{"compound": "Ba2SnOS3", "space_group": "Immm", "method": "r2SCAN", "density [g cm⁻³]": 4.930, "mean nearest-neighbour distance [angstrom]": 2.581, "lattice constant a [angstrom]": 4.212, "b-axis length [angstrom]": 5.047, "unit cell dimension c [angstrom]": 16.02, "⟨d⟩ from the Sn site to its 2 NNs [angstrom]": 2.106}
{"compound": "Sr2OBr2", "space_group": "Ibam", "method": "r2SCAN", "density [g cm⁻³]": 4.238, "mean nearest-neighbour distance [angstrom]": 2.672, "lattice constant a [angstrom]": 7.161, "b-axis length [angstrom]": 12.12, "unit cell dimension c [angstrom]": 6.342, "mean separation ⟨d⟩ between bromine and its 10 closest neighbors [angstrom]": 3.512}
{"compound": "Li2CsCl3", "space_group": "Immm", "method": "HSE06", "density [g cm⁻³]": 2.838, "mean nearest-neighbour distance [angstrom]": 2.592, "lattice constant a [angstrom]": 4.519, "b-axis length [angstrom]": 5.264, "unit cell dimension c [angstrom]": 12.45, "⟨d⟩ from the Cs site to its 8 NNs [angstrom]": 3.557}
{"compound": "BaAgSO", "space_group": "Pmmm", "method": "r2SCAN", "density [g cm⁻³]": 5.508, "mean nearest-neighbour distance [angstrom]": 2.507, "mean separation ⟨d⟩ between oxygen and its 2 closest neighbors [angstrom]": 2.297, "mean separation ⟨d⟩ between sulfur and its 2 closest neighbors [angstrom]": 2.360}